Computed values

cubic BNbO4 in F-43m, no. 216 by MACE-MPA-0 (machine-learned potential) -> lowest optical phonon frequency at Γ (imaginary shown as negative) -72.42 cm^-1
1T-PtS2 in P-3m1, +1.12% shear strain between [1-100] and [0001] by MACE-MPA-0+D3(BJ) (machine-learned potential) -> lowest optical phonon frequency at Γ (imaginary shown as negative) 276.1 cm^-1
tetragonal In4NPAs2 in P-4m2, no. 115 by PET-OMAD-S (machine-learned potential) -> lowest optical phonon frequency at Γ (imaginary shown as negative) 42.10 cm^-1
BaAu2Ga2 in I4/mmm, +0.75% uniaxial strain along [001] by PET-OMat-S (machine-learned potential) -> lowest optical phonon frequency at Γ (imaginary shown as negative) 52.32 cm^-1
tetragonal Ti2MoCu in P4/mmm, no. 123 by PBEsol -> lowest optical phonon frequency at Γ (imaginary shown as negative) 137.5 cm^-1, phonon-limited in-plane resistivity ρab at 300 K 29.00 μΩ-cm, phonon-limited resistivity along the c axis at 300 K 27.41 μΩ-cm, electron-phonon coupling parameter 0.583, electronic MFP λe (T = 300 K) 3.367 nm
hexagonal La2GaAl2Ge in P-6m2, no. 187, +1% biaxial strain in the (0001) plane, other dimensions held by PBEsol -> lowest optical phonon frequency at Γ (imaginary shown as negative) 46.19 cm^-1
Cu2HgPbS4 in I-42m by PET-OMat-S (machine-learned potential) -> lowest optical phonon frequency at Γ (imaginary shown as negative) 48.52 cm^-1
orthorhombic InGaPSb in Pmm2, no. 25 by r2SCAN -> lowest optical phonon frequency at Γ (imaginary shown as negative) 61.65 cm^-1, orientation-averaged phonon thermal conductivity at 300 K 19.01 W/(m·K), isotropic average of the lattice thermal conductivity tensor at 300 K in the absence of isotopic disorder 19.30 W/(m·K)
tetradymite-type Bi2Te2Se in R-3m, no. 166, -1.5% uniaxial strain along [1-100] by rVV10 -> lowest optical phonon frequency at Γ (imaginary shown as negative) 36.59 cm^-1
orthorhombic CaYC4 in Cmmm, no. 65, +3% uniaxial strain along [001], other dimensions held by r2SCAN -> lowest optical phonon frequency at Γ (imaginary shown as negative) 98.49 cm^-1
NbCoRuSi2 in I-4m2, on the lattice of NbCoNiSi2 by HSE12 (remark: doubtful: the cells may be in different spin or electronic states, so their differences needn't come from the stated change) -> lowest optical phonon frequency at Γ (imaginary shown as negative) 126.2 cm^-1
TaSi in Pnma, -0.5% uniaxial strain along [001] by r2SCAN -> lowest optical phonon frequency at Γ (imaginary shown as negative) 102.2 cm^-1
monoclinic Ca2HfZrSbP3 in Pm, no. 6 by r2SCAN -> lowest optical phonon frequency at Γ (imaginary shown as negative) 80.61 cm^-1
La4Ru4Si3Ge in I4mm, at 1 GPa by PET-MAD-S 1.6 (machine-learned potential) -> lowest optical phonon frequency at Γ (imaginary shown as negative) 76.16 cm^-1
trigonal CaMg5P4 in P-3m1, no. 164 by PBEsol -> lowest optical phonon frequency at Γ (imaginary shown as negative) 90.83 cm^-1, one-third of the trace of the high-frequency dielectric tensor 8.716, orientation-averaged phonon thermal conductivity at 300 K 3.358 W/(m·K), in-plane (⊥ c) lattice thermal conductivity at 300 K 3.323 W/(m·K), lattice thermal conductivity κL along c at 300 K 3.429 W/(m·K), isotropic average of the lattice thermal conductivity tensor at 300 K in the absence of isotopic disorder 3.399 W/(m·K)
tetragonal PbSnSe2 in P4/mmm, no. 123 by PET-OMAD-S (machine-learned potential) -> lowest optical phonon frequency at Γ (imaginary shown as negative) -43.65 cm^-1
orthorhombic La2CuSi in Amm2, no. 38 by SevenNet-0 (machine-learned potential) -> lowest optical phonon frequency at Γ (imaginary shown as negative) 63.87 cm^-1
tetragonal YIr2B2C in I4/mmm, no. 139 by PET-OMat-S (machine-learned potential) -> lowest optical phonon frequency at Γ (imaginary shown as negative) 88.05 cm^-1
CuSc2O in R3m, -1.5% biaxial strain in the (0001) plane by r2SCAN -> lowest optical phonon frequency at Γ (imaginary shown as negative) 144.7 cm^-1
monoclinic HfZr2PtS8 in C2/m, no. 12 by SevenNet-0 (machine-learned potential) -> lowest optical phonon frequency at Γ (imaginary shown as negative) 30.14 cm^-1
GaSbNP in P3m1, on the lattice of GaAlNP by r2SCAN -> lowest optical phonon frequency at Γ (imaginary shown as negative) 15.66 cm^-1
tetragonal Sc2InN3 in I4/mmm, no. 139, at 10 GPa by PBEsol -> lowest optical phonon frequency at Γ (imaginary shown as negative) 137.5 cm^-1, orientation-averaged phonon thermal conductivity at 300 K 24.04 W/(m·K), in-plane (⊥ c) lattice thermal conductivity at 300 K 27.66 W/(m·K), isotropic average of the lattice thermal conductivity tensor at 300 K in the absence of isotopic disorder 24.07 W/(m·K)
cubic BaCa3Pd in Pm-3m, no. 221 by PET-OMat-S (machine-learned potential) -> lowest optical phonon frequency at Γ (imaginary shown as negative) 46.54 cm^-1
K2V2Br5Cl in Amm2 by PET-OMat-S (machine-learned potential) (remark: not the ground state) -> lowest optical phonon frequency at Γ (imaginary shown as negative) -33.93 cm^-1